Calculated properties

glassy Sb31Te34Se35 (at.%) | r2SCAN+rVV10 (remark: a learned potential made the glass; this method failed its lab check; its conductivities tend to be low) | Allen-Feldman thermal conductivity (600 K) 0.162 W/(m K)
glassy (Al2O3)0.397(La2O3)0.328(HfO2)0.276 | r2SCAN+rVV10 (remark: a learned potential made the glass; this method failed its lab check; its conductivities tend to be low) | Allen-Feldman thermal conductivity (100 K) 0.369 W/(m K) | Allen-Feldman thermal conductivity (150 K) 0.518 W/(m K) | Allen-Feldman thermal conductivity (200 K) 0.627 W/(m K) | Allen-Feldman thermal conductivity (250 K) 0.705 W/(m K) | Allen-Feldman thermal conductivity (400 K) 0.832 W/(m K) | Allen-Feldman thermal conductivity (500 K) 0.871 W/(m K)